With LAK on r2SCAN geometries, we obtain for oxygen-doped SiGe (F-43m) with a dopant concentration of 7.3×10²⁰ atoms/cm³ (3.12% of the germanium replaced) (ordered alloy, periodic array of neutral dopants, at the undoped r2SCAN lattice, site symmetry mm2, no spin-orbit coupling) (remark: not checked against measurements; other states lie between the host-like edges) a theoretical doped-minus-undoped band gap difference using the host-like band edges of 0.055 eV. With RPBE on r2SCAN geometries, we obtain for Rh on Si's site in ZrSi2 (Cmcm) (the lowest of the inequivalent sites, rich limits set by the pure elements or spontaneous vacancies, ignoring other compounds) (remark: not checked against measurements) a heat of solution of bulk rhodium at the Zr-rich limit of -1.28 eV and a heat of solution of bulk rhodium at the Si-rich limit of -0.45 eV. With PBEsol ΔSCF on r2SCAN+rVV10 geometries, we obtain for a surface Pd atom (bonded to 9 Pd, and to Cl of the adsorbate; 0.1 Å above the adsorbate-free surface's top heavy atom) beside reacted SiHCl3 (split into Cl3Si (on Pd) and H (on Pd)) on bare Pd(111) (coverage 0.95 per nm²) (remark: its lab check passed, but had no case like this; other products may be lower) an EB(Pd 3d5/2) (EF = 0, calibrated to one experimental line) of 334.99 eV and an EB(Pd 3d5/2) − EB(substrate Pd 3d5/2) of -0.10 eV. Calculations on near-interface Si_As in an Al2O3/In0.5Ga0.5As(001) stack with an As-terminated In0.5Ga0.5As surface (3.8 Å into the In0.5Ga0.5As from interface 1, the upper As-terminated (001) face of In0.5Ga0.5As against Al2O3) with HISS (remark: one site in one model; shallow levels aren't counted) yield a charge state stable throughout the band gap of In0.5Ga0.5As of -1 e.